am-InGaZnO₄, Zn atom (bonded to 4 O at 1.88 to 2.02 Å), undefected host, quenched structure no. 3 by HSE06 on r2SCAN geometries (remark: such values missed their lab check; a learned potential made the glass) -> electric quadrupole interaction constant C_Q(⁶⁷Zn) 18.5 MHz